r2SCAN meta-GGA predicts that Y$_2$PdPtIn$_4$ (Amm2, No. 38) has a shortest Pd–In distance of 2.74 angstrom, a shortest Pt–In distance of 2.76 angstrom, a shortest Y–Pd distance of 2.99 angstrom and a shortest Y–Pt distance of 3.01 angstrom.